Calculated properties

formula  symmetry  case  functional  remark  reduction of the lattice thermal conductivity at 300 K [%]  added thermal resistivity at 300 K [m K/kW]
zinc-blende aluminum phosphide  F-43m, cubic  substitutional Sn impurity at the Al site (SnAl), charge +1, defect conc. 1E20 cm-3, w/o free-carrier scattering  PBEsol (partly with r²SCAN force constants) + T-matrix and Boltzmann transport  the same calculation in r2SCAN missed its lab check on dopants that give free carriers; the defect's scattering is probably a little low  53  13
cubic boron nitride  -  substitutional Mg impurity at the B site (MgB), q = +1, S = 2/2, without phonon–carrier scattering, n_def = 1×10²⁰ cm⁻³  r²SCAN + T-matrix and Boltzmann transport  this method missed its lab check on dopants that give free carriers; the defect's scattering is probably a little low; leaves out scattering by the defect's spin or reorientation; rough, as its spin state depends on the k-points; sensitive to a small gap between the defect's levels  56  1.6